DFT results

| compound | space group | case | method | remark | volume [Å³ per atom] |
|---|---|---|---|---|---|
| Zr3AlC | Pm-3m | - | GGA-PBEsol | - | 18 |
| BaLaZr2O6 | P4/mmm | - | optPBE-vdW | - | 15 |
| AuInSn | Ima2 | - | GGA-PBEsol | - | 22 |
| SrCaAu2Zn | Imm2 | - | r2SCAN+rVV10 | - | 24 |
| CdPbF6 | R-3 | +1.5% isotropic strain within the (0001) plane | HSE | doubtful: it relaxed to a cell whose proportions differ from the given one's by over 8% | 18 |
| InGaSe2 | P3m1 | external pressure of 2 GPa | rVV10 | - | 27 |
| B3N2P | Imm2 | +1.2% isotropic strain within the (100) plane | SOGGA11 | - | 8 |
| CaZn4Se4Te | Imm2 | - | r²SCAN | - | 26 |